Calculated properties

Crystal  System  Theory  Remark  C_Q (e²qQ/h) of ¹⁷O [MHz]  η (EFG)
non-crystalline In-Zn oxide of metal composition In:Zn = 2:1  O atom (bonded to 2 In and 2 Zn; 3.35 Å from the defect) at an O vacancy with one H 3.7 Å away (charge -1; as H on metal; the missing O was bonded to 1 In and 2 Zn; the metals nearest to the vacant site are Zn at 1.7 Å, In at 1.8 Å, Zn at 1.8 Å, Zn at 3.0 Å and In at 3.4 Å)  DFT-r2SCAN  such values missed their lab check; a learned potential made the glass; it may ionize in a larger cell; metals trap two of the electrons, and in HSE06 such forms are almost never as stable as charge +1; the sign means little, as η is near 1  2.33  0.95